Computed values

LDA on r2SCAN+rVV10 geometries gives a polar o-phase (Pca21) Hf₀.₅Zr₀.₅O₂ (111) layer between two grounded Ir (111) contacts (6 cation planes thick, ordered alloy, fcc Ir strained to fit the film, abrupt single-domain model, polarization counted from cubic fluorite, with 1/2 O removed for each outermost cation at its top interface, polarized away from the top interface) (remark: not checked against measurements) a Φ_n(top interface) − Φ_n(stoichiometric top interface) of -0.15 eV.
r2SCAN+rVV10 predicts that a polar Pca2_1 Hf₀.₅Zr₀.₅O₂(001) slab between the O faces of two RuO₂(100) electrodes shorted together (8 cation planes thick, ordered alloy, rutile RuO2 strained to fit the film, abrupt single-domain model, polarization counted from cubic fluorite, with 1/2 O removed and 1/2 F added for each outermost cation at its top interface, polarized toward the top interface) (remark: not checked against measurements; an electrode reconstructed; sensitive to spin in the reference capacitor; the reference film became distorted at an interface) has a Φ_n(top interface) − Φ_n(stoichiometric top interface) of 0.06 eV.
RPBE on r2SCAN+rVV10 geometries gives a ferroelectric Pca2_1 Hf₀.₅Zr₀.₅O₂(001) film sandwiched between Mo(110) electrodes under short-circuit conditions (8 cation planes thick, ordered alloy, bcc Mo strained to fit the film, abrupt single-domain model, polarization counted from cubic fluorite, with Zr in place of all the outermost cations at its top interface, polarized away from the top interface) (remark: not checked against measurements) a Φ_n(top interface) − Φ_n(stoichiometric top interface) of 0.23 eV.
r2SCAN+rVV10 gives a ferroelectric Pca2_1 ZrO₂(001) film sandwiched between Mo(110) electrodes under short-circuit conditions (8 cation planes thick, bcc Mo strained to fit the film, abrupt single-domain model, polarization counted from cubic fluorite, with 1/2 N added for each outermost cation at its top interface, polarized away from the top interface) (remark: not checked against measurements) a Φ_n(top interface) − Φ_n(stoichiometric top interface) of 0.10 eV.